Within DFT-PBEsol, orthorhombic TiPtSi2 (Pmn2_1) is found to have a density of states within about 0.4 eV of the Fermi level of 0.488 states/eV per atom.

a (11-20)-oriented trigonal Ru5RhPt2 surface (P3m1) (slab thickness = 4.1 Å) was studied in DFT-PBEsol, where its surface energy equals 3.2 J/m².

a (001)-oriented orthorhombic MoAl2 surface (Cmcm) (slab thickness = 7.3 Å) was studied in HISS, where its density of states within about 0.2 eV of the Fermi level equals 0.445 states/eV per atom.

Within DD-PBE0, monoclinic NaFeS2O8 (C2/m) (remark: not the ground state) is found to have a calculated widest gap near the Fermi level of 4.092 eV, a calculated gap between filled and empty levels of 4.092 eV and a largest spin moment on one atom of 4.219 μB.